Calculations on L12 TiPd3 (+1% (001) biaxial strain) with r²SCAN yield a density of 10.24 g/cm³, a mean distance to the nearest neighbour of 2.751 Å, a shortest distance from Ti to its first shell of neighbours of 2.751 Å, a longest distance from Ti to its first shell of neighbours of 2.780 Å and a strain normal to the (001) plane of -1.097 %.